Relaxed structures from a DFT study of these cases:
- a Si dangling bond (backed by three N) with added Br near the interface of Si3N4 on the polar faces of GaN
- a Si dangling bond (backed by three N) near the interface of Si3N4 on the polar faces of GaN

They can include metastable forms and reference structures, such as a clean host or a free molecule. Learned potentials proposed many of the starting structures, and made any amorphous part.

A periodic cell (Ga75H21N146Si50), relaxed in r2SCAN:
292
Lattice="11.4786 0 0 -0.4415 11.4701 0 -0.2932 -0.2245 23.9293" pbc="T T T"
H 7.215 10.333 0.033
N 10.164 1.246 0.463
N 0.016 6.636 0.54
N 9.162 4.415 0.677
N 1.688 0.444 0.848
N 6.99 1.983 0.807
N 6.128 5.009 0.757
N 2.167 8.867 0.831
N 10.538 9.647 0.779
N 4.311 11.114 0.825
N 3.827 2.73 0.866
N 0.746 3.578 0.854
N 3.048 5.785 0.861
N 8.3 7.371 0.928
N 5.259 8.095 0.886
N 7.414 10.421 1.019
Ga 8.735 2.511 1.252
Ga 10.129 7.854 1.343
Ga 9.23 10.983 1.313
Ga 0.401 1.686 1.37
Ga 5.689 3.194 1.402
Ga 10.929 4.886 1.417
Ga 4.744 6.279 1.405
Ga 1.774 7.039 1.352
Ga 0.84 10.193 1.381
Ga 6.533 0.293 1.466
Ga 3.371 0.914 1.473
Ga 2.57 4.101 1.473
Ga 7.839 5.579 1.456
Ga 3.915 9.351 1.496
Ga 6.994 8.63 1.551
N 0.357 1.746 3.344
N 8.798 2.511 3.272
N 10.962 4.839 3.338
N 1.69 7.096 3.343
N 10.106 7.854 3.306
N 9.222 10.943 3.296
N 6.538 0.207 3.415
N 3.474 0.955 3.418
N 5.655 3.271 3.366
N 2.567 4.011 3.413
N 7.874 5.557 3.377
N 4.813 6.325 3.378
N 3.911 9.37 3.415
N 0.816 10.129 3.358
N 7.002 8.62 3.458
Ga 1.682 0.454 3.988
Ga 10.091 1.241 3.989
Ga 7.014 2.008 3.959
Ga 3.903 2.744 4.025
Ga 0.799 3.516 3.994
Ga 9.208 4.274 3.979
Ga 6.102 5.038 4.012
Ga 3.023 5.816 3.975
Ga -0.053 6.608 4.008
Ga 8.352 7.342 4.007
Ga 2.122 8.866 4.013
Ga 10.532 9.652 3.968
Ga 7.46 10.433 4.003
Ga 5.231 8.089 4.051
Ga 4.347 11.163 4.055
N 7.014 1.99 5.931
N 0.812 3.509 5.949
N 9.219 4.274 5.93
N 3.027 5.805 5.941
N 8.35 7.343 5.949
N 10.534 9.646 5.929
N 1.693 0.455 5.959
N 10.098 1.222 5.954
N 3.909 2.745 5.976
N 6.122 5.033 5.955
N -0.062 6.581 5.957
N 5.235 8.095 5.986
N 2.136 8.874 5.963
N 7.462 10.415 5.955
N 4.351 11.16 5.998
Ga 6.569 0.209 6.59
Ga 3.453 0.965 6.611
Ga 0.385 1.73 6.616
Ga 8.77 2.493 6.582
Ga 5.68 3.245 6.586
Ga 2.581 4.022 6.589
Ga 10.983 4.786 6.581
Ga 7.89 5.553 6.556
Ga 4.791 6.298 6.585
Ga 1.717 7.084 6.582
Ga 10.108 7.877 6.59
Ga 7.014 8.625 6.565
Ga 3.901 9.37 6.6
Ga 0.814 10.148 6.609
Ga 9.223 10.909 6.604
N 8.773 2.491 8.536
N 5.679 3.232 8.539
N 2.584 4.008 8.549
N 11 4.778 8.533
N 7.892 5.559 8.494
N 4.802 6.279 8.531
N 1.726 7.079 8.525
N 10.119 7.897 8.54
N 7.015 8.622 8.508
N 3.906 9.352 8.54
N 6.563 0.191 8.553
N 3.457 0.96 8.566
N 0.401 1.718 8.589
N 0.828 10.139 8.579
N 9.228 10.9 8.567
Ga 9.215 4.295 9.126
Ga 6.143 5.013 9.148
Ga -0.049 6.587 9.117
Ga 8.347 7.346 9.114
Ga 5.253 8.074 9.111
Ga 10.1 1.218 9.185
Ga 7.008 1.975 9.178
Ga 3.909 2.742 9.202
Ga 0.84 3.503 9.23
Ga 3.028 5.789 9.175
Ga 2.147 8.851 9.2
Ga 7.456 10.39 9.18
Ga 4.333 11.139 9.159
Ga 1.72 0.431 9.267
Ga 10.561 9.668 9.272
N -0.059 6.61 11.033
N 8.363 7.361 11.03
N 5.278 8.035 11.038
N 10.083 1.224 11.126
N 7.015 1.957 11.149
N 9.21 4.329 11.053
N 6.16 4.979 11.103
N 3.026 5.782 11.119
N 4.3 11.092 11.095
N 1.737 0.404 11.246
N 3.913 2.743 11.157
N 0.833 3.503 11.232
N 2.169 8.815 11.159
N 7.446 10.385 11.153
N 10.58 9.722 11.313
Ga 6.493 0.155 11.703
Ga 8.799 2.548 11.691
Ga 5.683 3.21 11.747
Ga 10.973 4.849 11.653
Ga 7.889 5.613 11.726
Ga 4.816 6.255 11.678
Ga 10.109 7.878 11.723
Ga 7.02 8.573 11.694
Ga 3.969 9.275 11.695
Ga 0.371 1.681 11.841
Ga 1.678 7.021 11.753
Ga 9.152 10.98 11.85
Ga 3.502 0.95 11.859
Ga 2.61 4.032 11.892
Ga 0.96 10.083 11.992
H 3.693 1.095 13.43
H 0.253 1.426 13.378
N 6.131 0.042 13.543
N 9.024 2.915 13.541
N 10.817 5.177 13.595
N 5.019 6.11 13.575
N 10.022 7.799 13.618
N 7.021 8.267 13.584
N 4.136 8.689 13.65
N 8.109 5.754 13.653
N 1.407 7.074 13.665
N 2.939 4.228 13.77
N 9.072 -0.041 13.927
N 5.595 3.143 13.875
H 0.006 4.501 13.999
H 4.283 9.632 14.041
N 1.677 9.736 13.991
H 6.56 3.433 14.085
Si 9.182 4.541 14.084
Si 8.431 7.412 14.159
Si 5.532 7.613 14.198
Si 4.54 4.642 14.294
Si -0.199 6.818 14.261
Si 2.489 8.215 14.342
H 0.426 2.547 14.426
H 9.353 10.904 14.459
Si 5.689 1.377 14.594
Si 6.995 11.183 14.593
Si 8.911 1.683 14.709
N 0.542 3.292 15.117
Si 2.141 3.848 15.238
N 7.327 1.385 15.271
Si 1.05 10.498 15.315
N 1.645 0.709 15.579
N 9.218 4.245 15.745
N 10.821 10.544 15.719
N 4.725 0.536 15.909
N 10.158 1.735 15.927
N 3.339 2.81 15.936
N 3.076 7.596 15.862
N 5.75 7.715 15.922
N 8.505 7.904 15.856
N 6.619 10.213 15.917
N 4.592 4.96 16
N -0.392 6.794 16.018
Si 10.635 3.381 16.174
Si -0.013 0.72 16.293
Si 3.105 1.219 16.331
N 1.822 5.18 16.323
H 9.045 5.017 16.378
Si 3.268 5.994 16.533
Si 7.088 8.637 16.461
Si 9.815 7.594 16.916
Si 4.417 7.99 16.918
Si 5.337 10.943 16.891
Si 4.418 3.564 17.05
N 1.426 9.825 16.972
H 6.325 2.231 17.093
Si 0.443 5.722 17.169
N 4.213 9.628 17.446
Si -0.258 10.121 17.352
N 11.053 4.182 17.604
N 5.59 2.497 17.75
H 6.781 6.082 17.825
N -0.022 0.269 18.03
N 2.644 1.341 17.98
N 3.929 6.685 18.005
N 10.331 8.9 17.991
Si 2.622 9.432 18.044
N 9.374 6.435 18.091
N 6.831 0.177 18.169
N 7.089 8.839 18.158
H 1.915 0.701 18.28
N 3.416 4.092 18.337
H 8.737 2.066 18.646
N 0.596 6.747 18.6
Si 7.878 6.03 18.805
Si 7.393 10.413 18.894
Si 2.662 2.715 19.006
Si 9.999 3.881 19.021
Si 5.857 1.301 19.146
N 9.654 2.184 19.071
N 8.295 4.423 19.289
Si 3.943 5.465 19.309
Si 10.41 0.688 19.421
Si 10.546 6.515 19.38
N 2.067 8.876 19.544
N 9.021 10.705 19.473
Si 6.399 8.211 19.749
Si 10.101 9.3 19.695
N 4.92 -0.061 19.935
N 1.24 2.967 19.974
Si 1.625 7.198 19.991
N 5.384 4.742 20.09
N 10.858 4.954 20.058
N 3.778 2.275 20.2
N 2.444 5.691 20.236
N 7.422 6.908 20.241
N 4.798 8.209 20.185
N 9.867 7.761 20.333
N 6.721 9.859 20.34
N 6.427 2.386 20.412
Si 7.073 4 20.391
N 2.102 0.299 20.571
Si 1.025 4.592 20.6
Si 4.928 3.251 20.846
Si 4.806 9.794 20.82
N -0.086 9.869 20.754
Si 1.663 10.067 20.809
Si 3.739 0.701 20.852
Si 1.108 1.587 21.099
N 10.973 0.943 21.158
H -0.464 10.705 21.219
Si 8.637 7.386 21.47
H 0.169 8.198 21.515
N 0.697 7.324 21.564
N 3.113 9.941 21.809
Si 7.274 10.131 21.938
N 7.333 4.302 22.137
N 8.374 0.31 22.18
N 0.713 4.811 22.314
N 8.194 8.759 22.349
N 9.506 6.029 22.361
N 5.548 10.223 22.428
H 7.562 0.852 22.498
N 4.086 0.965 22.511
Si 9.793 1.271 22.518
N 10.096 3.035 22.532
N 4.528 3.629 22.461
H 5.467 6.131 22.51
N 1.66 2.309 22.568
Si -0.203 6.224 22.65
Si 8.936 4.398 22.822
Si 5.777 4.753 22.935
Si 4.068 10.858 23.011
Si 3.412 2.417 23.078
Si 0.353 3.35 23.065
H 1.948 8.649 23.74
H 10.168 9.403 23.687
H 7.957 7.307 23.846
H 4.999 7.925 23.794
